Calculated properties

compound  symmetry  case  method  result  experimental value
Ag3SbS2TeSe  P1  -  DFT-r2SCAN  density ρ 5.537 g/cm³; mean nearest-neighbour (NN) spacing 2.511 Å; a-axis lattice constant 5.977 Å; b 6.047 Å; unit cell dimension c 7.259 Å; mean Se–neighbor distance (4 nearest neighbors) 2.643 Å  -
MoW2B6  R-3m  -  DFT-r2SCAN  density ρ 11.14 g/cm³; mean nearest-neighbour (NN) spacing 1.945 Å; a-axis lattice constant 5.238 Å; unit cell dimension c 9.943 Å; mean Mo–neighbor distance (12 nearest neighbors) 2.413 Å; mean W–neighbor distance (12 nearest neighbors) 2.406 Å  -
BaMg3La2  P4/mmm  -  DFT-r2SCAN  density ρ 3.901 g/cm³; mean nearest-neighbour (NN) spacing 3.508 Å; a-axis lattice constant 4.075 Å; unit cell dimension c 12.51 Å; average nearest-neighbor distance at the 14-coordinate Ba site 3.945 Å  -
VMoS2Se2  P-6m2  -  r²SCAN+rVV10  density ρ 5.336 g/cm³; mean nearest-neighbour (NN) spacing 2.446 Å; a-axis lattice constant 3.247 Å; unit cell dimension c 12.58 Å; average nearest-neighbor distance at the 6-coordinate V site 2.378 Å  -
strontium zirconate  R-3  -  DFT-r2SCAN  density ρ 5.028 g/cm³; mean nearest-neighbour (NN) spacing 2.139 Å; a-axis lattice constant 5.689 Å; unit cell dimension c 16.04 Å; average nearest-neighbor distance at the 6-coordinate Sr site 2.533 Å  SrZrO3 (Pnma): density = 5.48 g/cm³
RhNi2Mg3  P4/mmm  -  DFT-r2SCAN  density ρ 5.770 g/cm³; mean nearest-neighbour (NN) spacing 2.627 Å; a-axis lattice constant 3.067 Å; unit cell dimension c 8.972 Å; average nearest-neighbor distance at the 14-coordinate Mg site 2.809 Å  -
Mg3Cu2In  P4/mmm  -1.5% biaxial strain in the (001) plane  DFT-r2SCAN  density ρ 5.023 g/cm³; mean nearest-neighbour (NN) spacing 2.746 Å; d_min(In–first shell) 3.052 Å  -
ordered PbBrI0.5Cl0.5  Pm  -  r²SCAN+rVV10  density ρ 5.655 g/cm³; mean nearest-neighbour (NN) spacing 3.001 Å; mean I–neighbor distance (3 nearest neighbors) 3.225 Å; mean Cl–neighbor distance (3 nearest neighbors) 2.915 Å  -
Ga7P5Sb2  R3m  -  DFT-r2SCAN  density ρ 4.662 g/cm³; mean nearest-neighbour (NN) spacing 2.394 Å; a-axis lattice constant 3.991 Å; unit cell dimension c 68.66 Å; average nearest-neighbor distance at the 4-coordinate Ga site 2.450 Å  -
B2AsP  R3m  4/4 superlattice  DFT-r2SCAN  density ρ 4.178 g/cm³; mean nearest-neighbour (NN) spacing 1.996 Å; a-axis lattice constant 3.297 Å; unit cell dimension c 64.61 Å; mean P–neighbor distance (4 nearest neighbors) 1.996 Å; mean As–neighbor distance (4 nearest neighbors) 2.042 Å  -
ordered Ba0.5Sr0.5O2  Pmmm  1/1 superlattice  DFT-r2SCAN  density ρ 4.739 g/cm³; mean nearest-neighbour (NN) spacing 1.883 Å; a-axis lattice constant 4.381 Å; b 4.533 Å; unit cell dimension c 5.099 Å; mean Sr–neighbor distance (8 nearest neighbors) 2.659 Å  -
Ta4VCN4  P3m1  -  DFT-r2SCAN  density ρ 13.33 g/cm³; mean nearest-neighbour (NN) spacing 2.187 Å; a-axis lattice constant 2.926 Å; unit cell dimension c 14.15 Å; average nearest-neighbor distance at the 6-coordinate V site 2.143 Å  -
Ag2SnSeSTe  Cc  -  DFT-r2SCAN  density ρ 5.571 g/cm³; mean nearest-neighbour (NN) spacing 2.532 Å; a-axis lattice constant 12.66 Å; b 7.495 Å; unit cell dimension c 7.201 Å; conventional unit cell angle β 90.55 degrees  -
MoNi3  Pmmm  -  DFT-r2SCAN  density ρ 9.682 g/cm³; mean nearest-neighbour (NN) spacing 2.465 Å; a-axis lattice constant 2.578 Å; b 3.610 Å; unit cell dimension c 5.013 Å; shortest interatomic distance involving Mo 2.506 Å  -
Mg3ZrTi2N6  C2/m  -  DFT-HSE06  density ρ 4.638 g/cm³; mean nearest-neighbour (NN) spacing 2.118 Å; a-axis lattice constant 5.318 Å; b 9.219 Å; unit cell dimension c 5.325 Å; conventional unit cell angle β 109.4 degrees  -
Ni2ZnGe  P4/mmm  -  DFT-r2SCAN  density ρ 8.946 g/cm³; mean nearest-neighbour (NN) spacing 2.489 Å; a-axis lattice constant 3.988 Å; unit cell dimension c 2.981 Å; average nearest-neighbor distance at the 12-coordinate Zn site 2.600 Å  -
H2Mg2O3  P-3m1  -  r²SCAN+D3(BJ)  density ρ 2.815 g/cm³; mean nearest-neighbour (NN) spacing 1.436 Å; a-axis lattice constant 3.044 Å; unit cell dimension c 7.251 Å; average nearest-neighbor distance at the 6-coordinate Mg site 2.090 Å  -
PbMg3TeSSe2  Cm  -  DFT-r2SCAN  density ρ 4.269 g/cm³; mean nearest-neighbour (NN) spacing 2.595 Å; a-axis lattice constant 8.426 Å; b 8.855 Å; unit cell dimension c 6.284 Å; conventional unit cell angle β 97.28 degrees  -
ZnLuNO  Pmma  -  DFT-r2SCAN  density ρ 8.396 g/cm³; mean nearest-neighbour (NN) spacing 2.042 Å; a-axis lattice constant 4.746 Å; b 3.711 Å; unit cell dimension c 6.072 Å; average nearest-neighbor distance at the 5-coordinate Zn site 2.170 Å  -
scandium(III) selenide  C2/m  -  DFT-r2SCAN  density ρ 4.489 g/cm³; mean nearest-neighbour (NN) spacing 2.689 Å; a-axis lattice constant 6.670 Å; b 11.54 Å; unit cell dimension c 6.666 Å; conventional unit cell angle β 109.5 degrees  Sc2Se3 (Sc2S3 type, orthorhombic, Fddd): density = 4.55 g/cm³ (298 K)
AlGaO3  Cmc2_1  -  r²SCAN+D3(BJ)  density ρ 4.903 g/cm³; mean nearest-neighbour (NN) spacing 1.827 Å; a-axis lattice constant 2.975 Å; b 13.87 Å; unit cell dimension c 4.751 Å; mean Al–neighbor distance (6 nearest neighbors) 1.939 Å  -
Rb2CaCdAs2  P-4m2  -  DFT-r2SCAN  density ρ 4.139 g/cm³; mean nearest-neighbour (NN) spacing 3.141 Å; a-axis lattice constant 4.818 Å; unit cell dimension c 8.180 Å; average nearest-neighbor distance at the 4-coordinate Ca site 2.889 Å  -
ZrTaVSi6  P2  -  DFT-r2SCAN  density ρ 6.252 g/cm³; mean nearest-neighbour (NN) spacing 2.540 Å; a-axis lattice constant 4.747 Å; b 6.579 Å; unit cell dimension c 4.795 Å; conventional unit cell angle β 119.3 degrees  -
Na2SrMgBi2  P-4m2  -  DFT-HSE06  density ρ 4.584 g/cm³; mean nearest-neighbour (NN) spacing 3.188 Å; a-axis lattice constant 5.075 Å; unit cell dimension c 8.101 Å; average nearest-neighbor distance at the 13-coordinate Na site 3.885 Å  -